Calculated properties

At the DFT-PBEsol level, OsAsP (P2_12_12) (SL with (m, n) = (2, 2)) shows a mean electron mass of 1.07 m_e.

According to DFT (LDA), HfMoCN (P3m1) (SL with (m, n) = (3, 3)) has a density of states within about 0.4 eV of the Fermi level of 0.591 states/eV per atom.

At the PBE+D3(BJ) level, ZrSnS4 (P2/m) shows a lattice constant a of 5.744 Å, a lattice constant b of 3.642 Å, a lattice constant c of 6.408 Å, a density of 4.192 g/cm³, a mean distance to the nearest neighbour of 2.557 Å and a β of the conventional cell of 91.96 °.

According to DFT-PBE, Pb2SiGeC4 (P3m1) (SL with (m, n) = (2, 2)) has a density of 7.867 g/cm³, a mean distance to the nearest neighbour of 2.027 Å, a lattice constant a of 3.454 Å, a lattice constant c of 23.01 Å, a mean distance from Si to its 4 nearest neighbours of 2.017 Å and a mean distance from Ge to its 4 nearest neighbours of 2.056 Å.